DFT results

PBEsol+DMFT at 600 K with a fixed double counting, paramagnetic predicts that CoPd₇Ga₄ intermetallic in Pm (double counting: fixed, bands: pbesol, kelvin: 600) has a PM-state E_gap (DMFT) of 0.0 eV, a m*/m_band (DMFT) of 1.72, a coefficient of the T-linear electronic heat capacity per formula unit in DMFT of 17.8 mJ/(mol K²), a maximum single-axis long-lived local moment of the paramagnetic phase from DMFT of 0.87 μB and a largest instantaneous local magnetic moment along one axis from DMFT of 1.61 μB. PBEsol+DMFT at 600 K with a fixed double counting, paramagnetic predicts that MnTi3N3 in P4/nmm (double counting: fixed, bands: pbesol, kelvin: 600) has a PM-state E_gap (DMFT) of 0.0 eV, a m*/m_band (DMFT) of 1.80, a coefficient of the T-linear electronic heat capacity per formula unit in DMFT of 13.1 mJ/(mol K²), a maximum single-axis long-lived local moment of the paramagnetic phase from DMFT of 1.26 μB and a largest instantaneous local magnetic moment along one axis from DMFT of 2.43 μB.